crystal & space group & system & theory & substitution energy [eV] \\
\hline
Sr2CaTaO6 & P21/c & point defect Y_Ca, 1 out of 4 & SevenNet-l3i5 (machine-learned potential) & -3.71 \\